First-principles data

Q: What does r2SCAN+rVV10 give for the reaction MoF6 → MoF5* + F* at a full inhibitor layer of pyridine (bound by pyridine → C5H4N* + ½ H2; 4.6 per nm²) on clean molybdenum (110) surface (1.54 nm² of surface per supercell) (remark: not checked against measurements)?
A: The reaction energy to the adsorbed products, relative to the separated reactants is -1.74 eV.

Task: estimate the transition-state theory on rev-vdW-DF2//r2SCAN+rVV10 result for the reaction F* + MoOCl4 → Cl* + MoOFCl3 on amorphous HfO2 with 6.7 F per nm² (1.19 nm² cell, gas at 10 Pa) (remark: not checked against measurements; one patch of a glass that a learned potential made; the slab has a lower form; with estimated vibrations).
Answer: −k_B d ln k_des/d(1/T) of the gaseous product at 250 °C 1.14 eV and decadic logarithm of the rate constant for release of the gaseous product from the surface in s⁻¹ at 250 °C 7.4

Q: What does ωB97M-V//r2SCAN+rVV10 give for the reaction MoO2(acac)* + H2 → (MoO2(acac)·H2)* (with its H-H bond parted) on hydroxylated monoclinic ZrO2(-111), with 4.5 bridging OH per nm², carrying the product of O-H* + MoO2(acac)2 → O-MoO2(acac)* + Hacac (1.33 nm² of surface per supercell) (remark: not checked against measurements; its electronic state is in doubt)?
A: The reaction energy to the adsorbed products, relative to the separated reactants is -0.70 eV.

Task: estimate the optB88-vdW//r2SCAN+rVV10 result for the reaction N-H* + MoCp2H2 → N-MoH2(C5H5)* + CpH (MoCp2H2 = bis(cyclopentadienyl)dihydridomolybdenum) at a full inhibitor layer of acetic acid (bound by AcOH + NH2* → C2H3O2* + NH3; 4.3 per nm²) on amorphous Si3N4 with 4.3 NH2 and 4.3 NH per 100 Å² of surface (1.16 nm² of surface per supercell) (remark: not checked against measurements; from a constrained structure, not a true saddle; its edge-sharing tetrahedra may be unusually reactive; one patch of a glass that a learned potential made; the slab has a lower form).
Answer: transition-state level, with the zero of energy at the separated reactants 2.24 eV, transition-state energy relative to the adsorbed state 3.28 eV and ΔE_TS, inhibited minus uninhibited surface, each at its best site 1.12 eV

Q: What does transition-state theory on r2SCAN+rVV10 give for the reaction Hf(NMe2)4 → Hf(NMe2)3* + NMe2* (Hf(NMe2)4 = tetrakis(dimethylamido)hafnium) at a full inhibitor layer of 1,3-diisopropylimidazol-2-ylidene (bound by IiPr → IiPr*; 1.3 per nm²) on clean copper (111) surface (surface cell area 1.48 nm², p = 10 Pa) (remark: not checked against measurements; an unconfirmed saddle; the inhibitors move aside, over an unknown barrier; with estimated vibrations)?
A: The log10 A (s⁻¹), reaction from the adsorbed state, 250 °C is 9.9 and the log10 k_fwd (k_fwd in s⁻¹, adsorbed reactant) at 250 °C is -13.7.

Q: What does transition-state theory on r2SCAN+rVV10 give for the reaction HfCp(NMe2)3 → Hf(C5H5)(NMe2)2* + NMe2* (HfCp(NMe2)3 = (cyclopentadienyl)tris(dimethylamido)hafnium) at a full inhibitor layer of butyltrihydroxysilane (bound by Si(nBu)(OH)3 → SiC4H11O3* + ½ H2; 5.4 per nm²) on clean tungsten (110) surface (surface cell area 1.48 nm², p = 10 Pa) (remark: not checked against measurements; a surface atom is drawn up, over an unknown barrier; from a constrained structure, not a true saddle; the final products' energy is unknown; with estimated vibrations)?
A: The log10 of the net rate per site in s⁻¹ at 150 °C, for this reaction in the absence of competing ones is -134.8, the log10 of the net rate per site in s⁻¹ at 250 °C, for this reaction in the absence of competing ones is -110.4 and the log10 of the net rate per site in s⁻¹ at 350 °C, for this reaction in the absence of competing ones is -93.8.

Task: estimate the transition-state theory on r2SCAN+rVV10 result for the reaction [C4H8O3P]H* + RuO4 → [C4H8O3P]ORuO2(OH)* at a full inhibitor layer of butylphosphonic acid (bound by BuPO3H2 → PC4H10O3* + ½ H2; 5.7 per nm²) on clean ruthenium (0001) surface (surface cell area 1.57 nm², p = 10 Pa) (remark: not checked against measurements; each molecule is taken to wait as the bound ion; the adsorbed precursor is ionized, so this holds only at about one per cell; the reference layer relaxed to a lower form; with estimated vibrations).
Answer: log10 A (s⁻¹), reaction from the adsorbed state, 250 °C 10.9 and log10 k_fwd (k_fwd in s⁻¹, adsorbed reactant) at 250 °C -1.4

Q: What does optB88-vdW//r2SCAN+rVV10 give for the reaction F* + MoOCl4 → MoOFCl4* (bound by one of its O in the place of that F) on amorphous SiO2 bearing 4.1 fluorine atoms per square nanometer (1.45 nm² of surface per supercell) (remark: r2SCAN+rVV10 missed its lab check on barriers; one patch of a glass that a learned potential made; the slab has a lower form)?
A: The transition-state energy relative to the adsorbed state is 1.48 eV and the transition-state level, with the zero of energy at the separated reactants is 0.62 eV.

Task: estimate the transition-state theory on optB88-vdW//r2SCAN+rVV10 result for the reaction BuSH → SBu* + H* (by S-H scission, on the surface's metal atoms; BuSH = butanethiol) on pristine cubic TaN(100), distorted (surface cell area 1.54 nm², p = 10 Pa) (remark: r2SCAN+rVV10 missed its lab check on sticking probabilities; a structure isn't fully relaxed; its electronic state is in doubt; the ideal slab's distortion is peculiar to this cell).
Answer: log10 of the net rate per site in s⁻¹ at 150 °C, for this reaction in the absence of competing ones 4.4, log10 of the net rate per site in s⁻¹ at 250 °C, for this reaction in the absence of competing ones 4.4, log10 of the net rate per site in s⁻¹ at 350 °C, for this reaction in the absence of competing ones 4.3 and log10 of the net rate per site in s⁻¹ at 450 °C, for this reaction in the absence of competing ones 4.3

Task: estimate the rev-vdW-DF2//r2SCAN+rVV10 result for the reaction O-H* + MoCl5 → O-MoCl4* + HCl at a full inhibitor layer of ethanol (bound by EtOH + OH* → C2H5O* + H2O; 3.4 per nm²), less one molecule per cell, on amorphous WO3 with 4.1 OH/nm² (model of the native oxide on W) (1.46 nm² of surface per supercell) (remark: not checked against measurements; a lower path may exist; from a constrained structure, not a true saddle; one patch of a glass that a learned potential made; the products lie above the transition state).
Answer: transition-state level, with the zero of energy at the separated reactants 0.23 eV and ΔE_TS, inhibited minus uninhibited surface, each at its best site 0.33 eV

Task: estimate the rev-vdW-DF2//r2SCAN+rVV10 result for H2 adsorbed on AlN(0001) with 0.75 ML NH2 and 0.25 ML NH3 on the surface Al atoms, after the reaction N-H* + MoOF4 → N-MoOF3* + HF (1.00 nm² of surface per supercell) (remark: not checked against measurements; the polar slab has an unscreened field; the precursor's own reaction is doubtful; the reference surface relaxed to a lower form).
Answer: ΔE_ads for the molecularly adsorbed state (negative = stable) -0.05 eV

Task: estimate the transition-state theory on r2SCAN+rVV10 result for H2O adsorbed on a full inhibitor layer of 3-hexyne (bound by hexyne + H* → C6H11*; 2.8 per nm²) on native cobalt oxide, modelled as wurtzite CoO(0001) with 5.7 bridging OH/nm² (surface cell area 1.40 nm², p = 10 Pa) (remark: this method missed its lab check on layers' densities and losses; includes a rearrangement of the surface).
Answer: log10 of the equilibrium fractional coverage of the molecular (non-dissociated) precursor state at 250 °C, ignoring its reactions -4.4

Q: What does transition-state theory on HSE06-D3(BJ)//r2SCAN+rVV10 give for the reaction O-H* + RuCp2 → O-Ru(C5H5)* + CpH (RuCp2 = bis(cyclopentadienyl)ruthenium) on Si(100)-(2×1), with one OH and one H on each dimer, and every OH on the same side of the row (1.18 nm² cell, gas at 10 Pa) (remark: r2SCAN+rVV10 missed its lab check on sticking probabilities; an upper limit; with estimated vibrations)?
A: The log10 of the net rate per site in s⁻¹ at 150 °C, for this reaction in the absence of competing ones is -18.0, the log10 of the net rate per site in s⁻¹ at 250 °C, for this reaction in the absence of competing ones is -14.4, the log10 of the net rate per site in s⁻¹ at 350 °C, for this reaction in the absence of competing ones is -12.1 and the log10 of the net rate per site in s⁻¹ at 450 °C, for this reaction in the absence of competing ones is -10.5.

Task: estimate the transition-state theory on rev-vdW-DF2//r2SCAN+rVV10 result for the reaction Ru(EtCp)2 → C14H17Ru* + H* (by C-H scission; Ru(EtCp)2 = bis(ethylcyclopentadienyl)ruthenium) on bare Ir(111) (1.02 nm² cell, gas at 10 Pa) (remark: this method missed its lab check on sticking probabilities; a higher saddle may lie on the way; crowded by its periodic images; the adsorbed molecule has a nearly broken bond; with estimated vibrations).
Answer: Arrhenius activation energy for reaction from the adsorbed state (250 °C) 0.79 eV and log10 k_fwd (k_fwd in s⁻¹, adsorbed reactant) at 250 °C 5.7

Q: What does transition-state theory on rev-vdW-DF2//r2SCAN+rVV10 give for the reaction GaMe3 → GaMe2* + Me* (GaMe3 = trimethylgallium) at a full inhibitor layer of aniline (bound by aniline → C6H6N* + ½ H2; 4.5 per nm²), less one molecule per cell, on bare TiN(100) (1.78 nm² cell, gas at 10 Pa) (remark: not checked against measurements; from a constrained structure, not a true saddle; with estimated vibrations)?
A: The Arrhenius activation energy for reaction from the adsorbed state (250 °C) is 0.54 eV, the log10 k_fwd (k_fwd in s⁻¹, adsorbed reactant) at 250 °C is 5.4, the log10 of the reverse rate constant in s⁻¹ at 250 °C is 12.2 and the log10 of the forward turnover frequency in s⁻¹ at 250 °C, neglecting the reverse reaction is -1.0.

Task: estimate the transition-state theory on rev-vdW-DF2//r2SCAN+rVV10 result for the reaction C2H3O2* + H2 → AcOH + H* at a full inhibitor layer of acetic acid (bound by AcOH → C2H3O2* + ½ H2; 7.2 per nm²) on clean platinum (111) surface (surface cell area 1.67 nm², p = 10 Pa) (remark: r2SCAN+rVV10 missed its lab check on layers' densities and losses; a bond of the adsorbed molecule is much longer than in the gas).
Answer: Arrhenius activation energy for reaction from the adsorbed state (250 °C) 0.13 eV and log10 k_fwd (k_fwd in s⁻¹, adsorbed reactant) at 250 °C 12.1

Task: estimate the optB88-vdW//r2SCAN+rVV10 result for the reaction Hf(MeCp)2Me(OMe) → Hf(MeCp)2(OMe)* + Me* (Hf(MeCp)2Me(OMe) = methoxo(methyl)bis(methylcyclopentadienyl)hafnium) on amorphous Al2O3 bearing 7.2 fluorine atoms per square nanometer (2.22 nm² of surface per supercell) (remark: not checked against measurements; a structure isn't fully relaxed; one patch of a glass that a learned potential made; the slab has a lower form).
Answer: reaction energy to the adsorbed products, relative to the separated reactants -1.56 eV

Task: estimate the rev-vdW-DF2//r2SCAN+rVV10 result for H2 adsorbed on amorphous MoO3 with 4.1 OH per nm² (a model of molybdenum's native oxide), carrying the product of O-H* + Ru(EtCp)(NC4H4) → O-Ru(EtCp)* + pyrrole (1.46 nm² of surface per supercell) (remark: not checked against measurements; one patch of a glass that a learned potential made; the precursor's own reaction is doubtful).
Answer: ΔE_ads for the molecularly adsorbed state (negative = stable) -0.10 eV

Task: estimate the HSE06-D3(BJ)//r2SCAN+rVV10 result for the reaction O-H* + Ru(cymene)(chd) → O-Ru(chd)(cymene·H)* (Ru(cymene)(chd) = (1,3-cyclohexadiene)(p-cymene)ruthenium) on amorphous Ta2O5 surface with an OH density of 4.7 nm⁻² (1.27 nm² of surface per supercell) (remark: not checked against measurements; one patch of a glass that a learned potential made; the slab has a lower form).
Answer: reaction energy to the adsorbed products, relative to the separated reactants -0.54 eV